Computed values

1. pristine W(110) compared with an amorphous Si$_3$N$_4$ surface carrying 4.3 NH$_2$ and 4.3 NH groups per nm², initial uptake of MoCl5 after the inhibitor 1-hexyne (100 Pa; a full layer wherever it stays), at 10 Pa precursor: transition-state theory on r2SCAN+rVV10 (no better than guessing on published processes) (remark: this method missed its lab check on sticking probabilities; first steps on ideal surfaces, not a film's selectivity; one patch of a glass that a learned potential made; the limits are for a further step that takes 1 s or no time; the slab has a lower form; this approach missed its lab check on selectivity; uptake on Si3N4 may be too high; uptake on W(110) is rough) lower limit of log10 of the uptake rate on W(110) over that on Si3N4 (250 °C) -17.4, lower limit of log10 of the uptake rate on W(110) over that on Si3N4 (400 °C) -17.4, lower limit of log10 of the uptake rate on W(110) over that on Si3N4 (550 °C) -17.0, upper limit of log10 of the uptake rate on W(110) over that on Si3N4 (250 °C) -10.4, upper limit of log10 of the uptake rate on W(110) over that on Si3N4 (400 °C) -9.3, upper limit of log10 of the uptake rate on W(110) over that on Si3N4 (550 °C) -8.0